Simulation summary

We ran PBE0-D3(BJ)//ωB97X-D3(BJ) on the reaction TiCl3(NSi2H6)(g) + e⁻ → TiCl3⁺(g) + NSi2H6(g) + 2e⁻ (remark: not checked against measurements) and found that its 0 K thermochemical threshold energy is 12.64 eV.
We ran PBE0-D3(BJ)//ωB97X-D3(BJ) on the gas-phase dissociative electron attachment e⁻ + InMe(NCO) → InMe + NCO⁻ (remark: not checked against measurements) and found that its 0 K thermochemical threshold energy is -0.76 eV.
When the gas-phase dissociative electron attachment e⁻ + Ga(C5Me5) → Ga⁻ + C5Me5 is calculated with PBE0-D3(BJ)//ωB97X-D3(BJ) (remark: not checked against measurements; an atom's spin-orbit lowering may be too small), the 0 K thermochemical threshold energy is 2.96 eV.
When the gas-phase dissociative electron attachment e⁻ + Hacnac → CH3NHC(CH3)CHCO + CH3⁻ (parent molecule: 4-methylamino-3-penten-2-one) is calculated with B2GP-PLYP-D3(BJ)//ωB97X-D3(BJ) (remark: not checked against measurements), the 0 K thermochemical threshold energy is 3.62 eV.